First-principles data

Calculations on an O atom (bonded to 1 In, 1 Ga and 1 Zn; 3.34 Å from the defect) at interstitial H (charge +1; as a hydroxyl; nearest metals Ga at 2.3 Å, Ga at 2.6 Å, In at 2.8 Å, In at 3.1 Å and In at 3.1 Å) in InGaZnO$_{4}$ quenched into the amorphous state at 3 K ps⁻¹ with r²SCAN (remark: not checked against measurements; a learned potential made the glass; without the cell's charged background, about 0.2 eV higher per unit of positive charge; with the core hole its sign may differ) yield an O 1s BE shift (initial state only) vs. mean O BE of the defect-free film of 0.06 eV and an initial-state O 1s core-level binding energy shift relative to the same atom in the defect-free structure of 0.06 eV. With r2SCAN+rVV10//rev-vdW-DF2, we obtain for CH$_{3}$CH$_{2}$O* → CH$_{3}$CHO* + H* on Ru(0001) (remark: the same calculation in rev-vdW-DF2 missed its lab check) an activation energy from the adsorbed reactant of 0.75 eV. With DD-PBE0 on HSE06 geometries, we obtain for Na at an interstitial site in α-quartz silica (P3$_{2}$21) (charge 0, spin 1/2, about C1 symmetry, nucleus: Na with 6 O at 2.18 to 2.42 Å, part of the defect, 2.71 Å from the atom with the most spin) (remark: this charge is never the stable one) a sodium-23 electric quadrupole coupling constant eQV_zz/h of -4.04 MHz and a spin density integrated over the atom's Voronoi cell of 0.002 electrons. Calculations on an O atom (bonded to 3 In and 1 Zn; 2.99 Å from the defect) at an O vacancy (charge 0; the missing O was bonded to 3 In; nearest metals In at 1.7 Å, In at 1.8 Å, In at 2.8 Å, In at 3.3 Å and In at 3.7 Å) in a-InZnO (In:Zn = 2:1) with r²SCAN (remark: such values missed their lab check; a learned potential made the glass) yield a C_Q (e²qQ/h) of ¹⁷O of -1.59 MHz and an EFG asymmetry parameter η of 0.28.